DFT results

Calculations on Ta2Ni2Au (space group P4/mbm) with DFT-r2SCAN (remark: doubtful: it includes the strain energy of another functional's geometry) yield an E_form of -0.19 eV per atom. Calculations on CrCo3S4 (space group P-43m) (+2% biaxial strain in the (001) plane) with optB88-vdW (remark: doubtful: the average over energy may be far from the value at the Fermi level itself, and can even change the other way) yield a N(E) within ~0.2 eV of E_F of 0.964 states/eV per atom. With MACE-MPA-0+D3(BJ) (machine-learned potential), we obtain for SrNiSeO6 (space group P312) (on the lattice of SrNiTeO6) a VRH shear modulus G of 18.26 GPa, a VRH-averaged elastic modulus E of 34.73 GPa, a C11 of 54.04 GPa, a C12 of -46.40 GPa, a C13 of 18.52 GPa and a C33 of 96.59 GPa. With DFT-HSE06, we obtain for wolframite nickel tungstate a shortest center-to-vertex distance in the O coordination polyhedron of 1.796 angstrom and a maximum distance from O to its first-shell neighbors of 2.113 angstrom. Calculations on Hf4Mn (space group I4/m, No. 87) with DFT-r2SCAN yield an atomic volume of 19.7 Å³ per atom. With r²SCAN+rVV10, we obtain for C12H14MnN4O14 (space group P-1) (at 1.5 GPa) a lowest zone-center optical phonon frequency (negative if imaginary) of 65.86 cm-1. Calculations on C4H9N5 (space group C2/c, No. 15) ((001) biaxial strain, ε = -0.5%) with rVV10 yield a conduction-band effective mass of 4.04 mₑ. Calculations on TiCo2IrSi5 (space group P3m1) (-0.5% biaxial strain in the (0001) plane) with DFT-HSE06 yield a N(E) within ~0.2 eV of E_F of 0.341 states/eV per atom.